Calculated properties

HSE06 run on hydrogen interstitial defect in a-In-Zn-O, In/Zn = 1/2, independent structural model 2 with 156 atoms (remark: a learned potential made the glass; the activation energy is too high, to judge by measurements; corrected for the glass's own relaxation) finished: macroscopic migration barrier, highest saddle on the easiest long-range path minus deepest-site energy, q = +1 = 1.50 eV
optB88-vdW//rev-vdW-DF2 run on cyclo[CCH2CH2CH(O)CHCH2CH2CH]* + O* → cyclo[CCH(O)CH2CH2CCHCH2CH2]* + OH* on Rh(111) (remark: the same calculation in rev-vdW-DF2 missed its lab check) finished: reaction barrier referenced to the separately adsorbed reactants = 1.18 eV